Q: What does PBE0-D3(BJ)//ωB97X-D3(BJ) give for the gas-phase addition Mo((CH3)3CN)2Cl2 + SiH4 → Mo((CH3)3CNH)((CH3)3CN)(SiH3)Cl2 (remark: not checked against measurements)?
A: The heat of reaction ΔH at 298 K is -18.3 kJ/mol.